DFT results

With rev-vdW-DF2, we obtain for molybdenum (110) substrate carrying an adsorbed layer of atomic phosphorus (periodic surface cell of 1.12 square nanometres) a work function at an adsorbate density of 0.9 nm⁻² of 4.95 eV, an average QTAIM (Bader) charge per adsorbate at 0.9 nm⁻² of -0.74 e, a work function at an adsorbate density of 2.7 nm⁻² of 5.16 eV, an average QTAIM (Bader) charge per adsorbate at 2.7 nm⁻² of -0.72 e, a work function at an adsorbate density of 5.3 nm⁻² of 5.52 eV and an average QTAIM (Bader) charge per adsorbate at 5.3 nm⁻² of -0.61 e.
With rev-vdW-DF2//r²SCAN+rVV10, we obtain for initially bare NiSi(010), in the setting Pnma, whose b is the shortest axis, after adsorbing 10.6 Br per nm² (1.13 nm² cell) (remark: a rebuilt layer, which a real surface needn't reach; the starting surface has a lower form) a work function Φ of 5.11 eV and a work function change relative to the unmodified surface of 0.24 eV.
Calculations on a full inhibitor layer of hexanethiol (bound by HexSH → C6H13S* + ½ H2) on bare Ru(0001) (1.57 nm² cell, 5.7 molecules per nm²) with r²SCAN+rVV10 yield a work function Φ of 2.72 eV.
With rev-vdW-DF2, we obtain for CH2CHCH2 overlayer on Ir(111) (periodic surface cell of 1.03 square nanometres) a work function at an adsorbate density of 1.0 nm⁻² of 4.96 eV, an average QTAIM (Bader) charge per adsorbate at 1.0 nm⁻² of -0.02 e, a work function at an adsorbate density of 1.9 nm⁻² of 4.49 eV, an average QTAIM (Bader) charge per adsorbate at 1.9 nm⁻² of -0.10 e, a work function at an adsorbate density of 2.9 nm⁻² of 4.14 eV and an average QTAIM (Bader) charge per adsorbate at 2.9 nm⁻² of -0.14 e.